{"formula": "O vacancy decorated with NH near the interface of amorphous SiO₂ on amorphous InGaZnO₄", "case": "z = 1.2 Å into amorphous InGaZnO₄, with z = 0 at interface 2", "xc": "HISS", "remark": "one site in one model; includes a wider rearrangement of the stack; a lower structure may be missing; not checked against measurements", "binding energy (positive if bound) relative to a free NH radical (Fermi level at mid-gap of amorphous InGaZnO4) [eV]": 2.80}